Computed values

| Compound | Space group | Method | Result |
|---|---|---|---|
| ZrNbAu | #129 | r²SCAN | mean Bader charge (Zr) 1.32 e; mean Bader charge (Nb) -0.30 e; mean Bader charge (Au) -1.02 e |
| LaInBi2 | #123 | r²SCAN+rVV10 | absorption of a small sphere in water (400 to 700 nm) 17 μm²/μm³; absorption of a small sphere in water (700 to 1350 nm) 3.3 μm²/μm³ |